Simulation summary

reaction Ru(hfac)2(CO)2* → Ru(CF3C(O)CC(CF3)O)(hfac)(CO)2* + H* on Ru(0001) precovered with 3.8 NH per nm², 1.59 nm² cell, hfac: hexafluoroacetylacetonate by optB88-vdW//rev-vdW-DF2 (remark: the same calculation in rev-vdW-DF2 missed its lab check on clean surfaces' barriers; any barrier to entering the layer is left out) → energy of the transition state relative to the gas-phase reactant -2.00 eV
reaction MoCp2Cl2* → MoCp2Cl* + Cl* on Mo(110) precovered with 11.4 H per nm², cell cross-section 1.75 nm^2 by optB88-vdW//rev-vdW-DF2 (remark: the same calculation in rev-vdW-DF2 missed its lab check on clean surfaces' barriers; any barrier to entering the layer is left out) → energy of the transition state relative to the gas-phase reactant -2.36 eV
decomposition of surface-bound RhCl(PF3)2 to surface-bound Rh(PF3)2 and Cl on Rh(211) already carrying 5.6 Cl adatoms per nm², cell cross-section 1.78 nm^2 by RPBE//rev-vdW-DF2 (remark: the saddle has no imaginary mode on a rigid slab) → energy of the transition state relative to the gas-phase reactant -0.14 eV
reaction chd* → cyclo[CH2CHCHCHCHCH]* + H* on Ir(111) precovered with 3.1 acac per nm², 1.61 nm² cell, acac: acetylacetonate, chd: 1,3-cyclohexadiene by RPBE//rev-vdW-DF2 (remark: the layer has a lower arrangement that the search missed; the layer rearranges into a higher form than its reference, and a lower one may exist; the search may have missed a lower arrangement of the layer) → energy of the transition state relative to the gas-phase reactant 3.12 eV